Crystal  Space group  Case  Functional  Remark  Result
F on O's site in amorphous Ga2O3  -  at an O site originally bonded to Ga at 1.79 Å, Ga at 1.86 Å, Ga at 1.98 Å, Fermi level at the conduction band minimum, against ½F2 and ½O2  HSE06 (relaxed in HSE06)  a learned potential made the glass; not checked against measurements; one site in one model  formation energy (charge +1) 0.42 eV
gas-phase dissociative electron attachment e⁻ + SiMe2(SMe) → SiMe(SMe)⁻ + CH3  -  -  CCSD(T)//ωB97X-D3(BJ)  not checked against measurements  thermochemical threshold energy at 0 K 1.63 eV
freestanding (001)-oriented Hf$_{0.5}$Zr$_{0.5}$O$_{2}$ thin film 6 cation layers thick, cut from the ferroelectric orthorhombic Pca2_1 phase  -  polar axis c, Hf and Zr in alternate planes, at +3% biaxial strain, bare, faces named by its polarization as cut  r²SCAN+rVV10  not checked against measurements; the film left that phase as it relaxed, and what it became depends on the search  mean cation Bader charge in cation layer 1 (counted from the polarization's positive face) 2.58 e; mean cation Bader charge in cation layer 2 (counted from the polarization's positive face) 2.65 e; mean cation Bader charge in cation layer 3 (counted from the polarization's positive face) 2.66 e; mean cation Bader charge in cation layer 4 (counted from the polarization's positive face) 2.66 e; mean cation Bader charge in cation layer 5 (counted from the polarization's positive face) 2.65 e; mean cation Bader charge in cation layer 6 (counted from the polarization's positive face) 2.58 e
ordered In$_{0.75}$Al$_{0.25}$As  P$\bar{4}$3m  Cu substitutional on Al (Cu$_{Al}$), an ordered alloy  r²SCAN+rVV10 with HSE06 band edges  this method missed its lab check on levels  zero phonon line (hole capture at charge -2) 0.71 eV; relaxation energy (hole capture at charge -2) 0.10 eV; mean phonon energy (hole capture at charge -2) 16 meV; lower bound on the Huang Rhys factor (hole capture at charge -2) 6.4; classical barrier to nonradiative capture (hole capture at charge -2) 0.89 eV; emission width at 300 K (hole capture at charge -2) 0.18 eV
diamond cubic Si  Fd-3m  S on Si's site, in its lowest form at each charge  r2SCAN  -  relaxation volume (charge +2, Fermi level at the valence band top) 0.4 Å³; relaxation volume (charge +2, Fermi level at the conduction band bottom) -5.3 Å³; slope of the formation energy with tensile biaxial strain in the (001) plane (charge +2, Fermi level at the valence band top) -3 meV/%; slope of the formation energy with tensile strain under uniaxial stress along [110] (charge +2, Fermi level at the valence band top) -1 meV/%
hafnium diboride  P6/mmm  vacancy-mediated migration of Cu, on Hf's site, paired with a vacancy of Hf  RPBE on r²SCAN geometries  the same calculation in r2SCAN missed its lab check; may not be converged with the cell's size; an upper bound  activation energy of diffusion at a fixed vacancy concentration 4.46 eV
5-atom Mo nanocluster on a single-layer 1T-HfS$_{2}$ nanosheet  -  unreacted with the surface  rev-vdW-DF2  the same calculation in r2SCAN+rVV10 missed its lab check; rests on an intact structure that is metastable against reacting with the surface; the flat form isn't level  energy of the heaped or upright form less the flat-lying form -0.20 eV
elementary step RhF$_{4}$* → RhF$_{3}$* + F* on the Si-terminated (011) surface of MnP-type RhSi (axes b < a < c)  -  -  harmonic transition-state theory on rev-vdW-DF2  this method missed its lab check on barriers; the saddle is mainly another motion than the bond's breaking; further bonds break past the saddle  log10 of the forward rate constant in s⁻¹ (200 °C) 11.9; log10 of the forward rate constant in s⁻¹ (300 °C) 12.0; log10 of the forward rate constant in s⁻¹ (400 °C) 12.1; log10 of the backward rate constant in s⁻¹ (300 °C, per site at unit coverages) 1.5
a-SiO$_{2}$ with a surface OH coverage of 4.1 per nm²  -  reaction O-H* + Ru(acac)3 → O-Ru(acac)2* + Hacac (Ru(acac)3 = tris(acetylacetonato)ruthenium) at a full inhibitor layer of acetic acid (bound by AcOH + OH* → C2H3O2* + H2O; 3.4 per nm²), less one molecule per cell,, 1.45 nm² cell, gas at 10 Pa  transition-state theory on optB88-vdW//r²SCAN+rVV10  not checked against measurements; one patch of a glass that a learned potential made; the slab has a lower form; with estimated vibrations  log10 of the rate constant of desorption of the gaseous product in s⁻¹ (250 °C) 12.2
bare Mo(110)  -  C atom (bonded to 2 H, O and C) of intact adsorbed SiMe3(OEt), coverage 0.89 per nm²  r²SCAN ΔSCF on r²SCAN+rVV10 geometries  not checked against measurements  core-level C 1s binding-energy shift (relative to C bonded to 2 H, O and C in gaseous SiMe3(OEt), after adding the adsorbate-free surface's work function) -0.77 eV; initial-state part of the C 1s shift (relative to C bonded to 2 H, O and C in gaseous SiMe3(OEt), after adding the adsorbate-free surface's work function) 1.80 eV; final-state (screening) part of the C 1s shift (relative to C bonded to 2 H, O and C in gaseous SiMe3(OEt), after adding the adsorbate-free surface's work function) -2.57 eV
clean Si-Co-Si trilayer-terminated CoSi$_{2}$(111)  -  C atom (in C2H3O; bonded to 3 H and C) of reacted acetic acid (split into C2H3O (on Co and Si) and OH (on Si)), coverage 0.91 per nm²  PBEsol ΔSCF on r²SCAN+rVV10 geometries  its lab check passed, but had no case like this; other products may be lower  core-level C 1s binding energy (from the Fermi level, calibrated to one measured line) 284.40 eV
Ti adatom on a freestanding InSe monolayer  -  -  HSE06  such sites, shapes and spins missed their lab check  distance from the Ti atom to its nearest neighbour, Se (charge -1) 2.31 Å; Bader charge of the Ti atom (charge -1) 1.30 e
isolated Rb⁰–Ta⁰ atom pair  -  lowest electronic state found, relative to the separate atoms  scalar-relativistic Hartree-Fock  not checked against measurements; lacks spin-orbit coupling, which matters here  interaction energy (1.1 Å apart) 152.8 eV; interaction energy (1.2 Å apart) 102.7 eV; interaction energy (1.3 Å apart) 69.56 eV; interaction energy (1.4 Å apart) 47.84 eV; interaction energy (1.5 Å apart) 33.27 eV; interaction energy (1.6 Å apart) 23.33 eV
TiNi$_{2}$Cu  Pmmn  with the a axis shorter than b  PBEsol + Boltzmann transport  the same calculation in r2SCAN missed its lab check  phonon-limited resistivity at 295 K (along a) 10.3 μΩ cm; phonon-limited resistivity at 295 K (along b) 12.0 μΩ cm; phonon-limited resistivity at 295 K (along c) 27.8 μΩ cm; phonon-limited resistivity at 295 K (averaged over directions) 13.8 μΩ cm
Al_i in amorphous W$_{2}$N  -  relaxed from the largest voids, mean over sites  PBEsol on r²SCAN geometries  not checked against measurements; a learned potential made the glass; the glass settled further at some sites  solution energy (against bulk Al) -0.29 eV
the gas-phase reaction Ir(EtCp)(chd) → Ir(CH3)(chd) + cyclo[C(CH2)CHCHCHCH]  -  chd: 1,3-cyclohexadiene  r²SCAN+rVV10//PBE0-D3(BJ)  the same calculation in ωB97M-V missed its lab check on main-group barriers; the saddle lies below the separated products  activation enthalpy at 298 K (one step) 298.4 kJ/mol